Computed values

We ran r2SCAN+rVV10 on ordered W₀.₅Mo₀.₅O₃ [P2₁/m, No. 11] and found that its average electron effective mass is 0.52 m_e.
We ran AM05 on Mg₂GeZnO₄ [P4mm, No. 99] and found that its average electron effective mass is 0.42 m_e.
We ran DFT-PBEsol on ordered Mg₀.₂₅Zn₀.₇₅O [Pm, No. 6] ((010) plane strained biaxially by +1.5%) and found that its average electron effective mass is 0.19 m_e.
When Ba₂TiMnO₆ [Fm3̄m, No. 225] is calculated with PBE+U (remark: not the ground state; doubtful), the average electron effective mass is 0.39 m_e.